DFT results

WC run on MgVO₃ (space group Cmcm, orthorhombic), antimony-for-magnesium substitution, substituted fraction x = 1/6 (remark: doubtful) finished: calculated largest gap near EF = 1.255 eV
HSE12 run on KNa2P (space group Pmmn), (010) surface, 9.6 Å film (remark: doubtful: it includes the strain energy of another functional's geometry) finished: surface energy σ = 0.32 J/m2
HSE06+BSE run on Al₂GeO₅ (space group Cmcm, orthorhombic) finished: 589 nm refractive index with excitonic contributions included = 1.841
hybrid DFT (HSE06) run on CaRhN (space group P4₂/mmc, tetragonal), manganese-for-rhodium substitution, substituted fraction x = 1/8 finished: electronic DOS in a window of about ±0.4 eV centered on the Fermi energy = 0.215 states/eV per atom, spin polarisation near the Fermi level = 1.34 %, net spin magnetisation per cell = 2.858 μ_B, largest local magnetic moment (spin contribution) = 3.520 μ_B
r2SCAN+D3(BJ) run on SrTeSe (space group Cc, monoclinic) finished: calculated energy gap = 0.64 eV
DFT (PBEsol) run on MnCo2Si (space group P4/mmm), Al substituting for Si, 1 in 8 finished: energy of substitution = 0.11 eV
r2SCAN+D3(BJ) run on Sr₂TiO₃F₂ (space group P4/nmm, tetragonal), vanadium-for-titanium substitution, 25% V doping finished: net spin magnetisation per cell = 1 μ_B, largest local magnetic moment (spin contribution) = 0.749 μ_B
MS-B86bl run on ZrRuAl (space group P6̄2m, hexagonal), (101̄0) surface, slab thickness = 21.0 Å (remark: doubtful: it includes the strain energy of another functional's geometry) finished: surface energy σ = 1.89 J/m2
r2SCAN+rVV10 run on Ba₂Cu₃AgO₄ (space group C2/m, monoclinic) (remark: doubtful: it includes the strain energy of another functional's geometry) finished: alloy formation enthalpy from the I41/amd parent compounds BaAg₂O₂ and BaCu₂O₂ = -3.261 meV per atom
hybrid DFT (HSE06) run on Ge2Si3 (space group Imma), neutral Ge vacancy (next to 2 Ge and 2 Si), 50-atom cell finished: calculated E_gap (HOMO-LUMO) = 0.000 eV
DFT (r2SCAN) run on θ-TaN, scandium-for-tantalum substitution, substituted fraction x = 1/18 finished: electronic DOS in a window of about ±0.4 eV centered on the Fermi energy = 0.259 states/eV per atom
DFT (r2SCAN) run on Cu₂CdSiS₂Te₂ (space group Fmm2, orthorhombic), (110) surface, slab thickness = 14.4 Å finished: CBM depth below vacuum = 4.18 eV